First-principles data

r2SCAN gives the (110) facet of calcium gold germanide (Ca₅Au₄Ge) (P4/mmm) (10.0 Å film) a mean NN distance of 3.007 angstrom, a slab thickness between the outermost nuclei of 7.848 angstrom and a smallest interatomic separation of 2.958 angstrom. r2SCAN gives the (0001) facet of D024 ZrPt₃ (20.8 Å film) a mean NN distance of 2.800 angstrom, a slab thickness between the outermost nuclei of 18.52 angstrom and a smallest interatomic separation of 2.763 angstrom. r2SCAN predicts that the (100) surface of Nb8Sn (I4/mmm) (9.8 Å film) has a mean NN distance of 2.735 angstrom, a slab thickness between the outermost nuclei of 8.179 angstrom and a smallest interatomic separation of 2.638 angstrom. r2SCAN predicts that the (112̄0) facet of hexagonal hafnium diboride (10.9 Å film) has a mean NN distance of 2.015 angstrom, a slab thickness between the outermost nuclei of 9.541 angstrom and a smallest interatomic separation of 1.726 angstrom. r²SCAN+D3(BJ) gives a 2D sheet of CdSnSeTe (R3m) (1 layer) a mean NN distance of 2.762 angstrom, a thickness excluding van der Waals radii of 5.110 angstrom and a lattice constant a of 4.385 angstrom. HSE06 predicts that the (100) facet of francium tin iodide (Fr₂SnI₄) (I4/mmm) (12.3 Å film) has a mean NN distance of 3.313 angstrom, a slab thickness between the outermost nuclei of 9.570 angstrom and a smallest interatomic separation of 2.951 angstrom. HSE06 gives the (100) facet of thallium palladium mercury chloride (Tl₂PdHgCl₆) (C2/m) (10.3 Å film) a mean NN distance of 2.471 angstrom, a slab thickness between the outermost nuclei of 10.17 angstrom and a smallest interatomic separation of 2.291 angstrom. r2SCAN predicts that the (100) facet of In₅N₂PAs₂ (Imm2) (5.9 Å film) has a mean NN distance of 2.306 angstrom, a slab thickness between the outermost nuclei of 4.817 angstrom and a smallest interatomic separation of 2.082 angstrom.